Simulation summary

[GGA-PBEsol] cubic barium metaplumbate: bulk modulus = 113 GPa
[GGA-PBE] BaSrScNbO6 (P4/nmm), -2.4% uniaxial strain along [110]: total energy per atom referenced to zero strain = 7.293 meV atom⁻¹, uniaxial stress σ (positive in tension) = -6.978 GPa